| Formula | Symmetry | Case | Method | Remark | Result |
|---|---|---|---|---|---|
| AlSc3N4 | #10 | - | PBEsol | - | V/N 10.6 Å3/atom |
| CuCaCl6 | #148 | - | PBEsol | - | maximum atom-resolved spin moment 0.346 Bohr magnetons |
| C10H10Br6IN2P | C2/m | at 1 GPa | HSE06+D3 | - | lattice parameter a 13.54 Å; lattice parameter b 6.882 Å; lattice parameter c 9.877 Å; theoretical density 2.891 g/cc; average nearest-neighbour interatomic distance 1.429 Å; shortest Br–neighbor distance in the first coordination shell 2.328 Å |
| ZrFe6Ge4 | #166 | 120° magnetically ordered state | PBEsol | - | calculated electronic band gap 0.00 eV |
| In2Au3Co | #8 | - | LDA | - | density of electronic states g(E) within roughly 0.4 eV on either side of the Fermi level 0.565 states/eV per atom; DOS spin polarization near EF -27.56 %; maximum atom-resolved spin moment 1.367 Bohr magnetons |
| CTi2 | #164 | in the CV2 lattice | SevenNet-0 (machine-learned potential) | - | bulk modulus B0 358 GPa |
| Sr4GeSeI2 | #10 | - | r2SCAN | - | median optical transition energy 3.445 eV |
| W2Ru5Al | Amm2 | - | r2SCAN | - | V/N 14.1 Å3/atom |
| Rb2MgGeS4 | I-42m | - | PBEsol | - | V/N 25.1 Å3/atom |
| PtAgSr6 | #147 | - | r2SCAN | - | formation energy -0.34 eV per atom |
| YMg5 | #12 | - | LAK | - | density of electronic states g(E) within roughly 0.2 eV on either side of the Fermi level 0.467 states/eV per atom |
| Zn2BaCs2Te4 | #12 | - | PBEsol | - | V/N 37.9 Å3/atom |
| C3H6S | P21/c | - | r2SCAN+D3(BJ) | - | directional harmonic mean hole mass ⟨1/mh*⟩⁻¹ 2.918 m0 |
| CdIn4S3 | #13 | - | vdW-DF-cx | doubtful: it includes the strain energy of another functional's geometry | formation energy -0.42 eV per atom |
| TiHfAsP | #186 | - | r2SCAN | - | lattice parameter a 3.641 Å; lattice parameter c 12.19 Å; theoretical density 7.880 g/cc; average nearest-neighbour interatomic distance 2.531 Å |
| IrLa6O12 | #148 | - | HSE06 | - | maximum atom-resolved spin moment 0.608 Bohr magnetons |
| PbCoSc2 | #123 | - | HISS | doubtful | density of electronic states g(E) within roughly 0.2 eV on either side of the Fermi level 0.448 states/eV per atom; maximum atom-resolved spin moment 1.681 Bohr magnetons |
| C8H8Fe2N8O4S2 | #2 | under an applied pressure of 0.5 GPa | HSE06+D3(BJ) | doubtful: the cell isn't fully relaxed | calculated Eg^dir 2.636 eV |
| MoTa4 | #87 | - | PBEsol+DMFT | - | largest persistent d-electron local moment in the paramagnet 0.086 Bohr magnetons; largest equal-time local magnetic moment of any d shell 1.701 Bohr magnetons; quasiparticle mass enhancement 1/Z 1.011 |
| C20H17ClN2O4 | #1 | under an applied pressure of 4.5 GPa | MVS | doubtful | effective mass of electrons 4.95 m0 |
| PbSn4Se5 | #87 | uniaxial strain ε = +2.4% along [100] | r2SCAN | - | V/N 28.2 Å3/atom |
| Cu3CaO4 | #65 | - | PBEsol | doubtful | formation energy -1.16 eV per atom |
| CO2 | #136 | under an applied pressure of 4 GPa | LDA | doubtful | directional harmonic mean hole mass ⟨1/mh*⟩⁻¹ 1.975 m0 |
| alpha-Ta2C | P-3m1 | -1.5% biaxial strain in the (11-20) plane | PBEsol | doubtful | mean magnitude of the group velocity on the Fermi surface 4.095 10⁵ m/s |